Simulation summary

cubic Ti$_{3}$ZrN$_{4}$ [Pm$\bar{3}$m], neutral Zr-site vacancy (VZr), 32-atom cell by DFT (PBEsol) -> average outward displacement of the defect's nearest neighbors -0.030 Å, greatest distance moved by any host atom 0.112 Å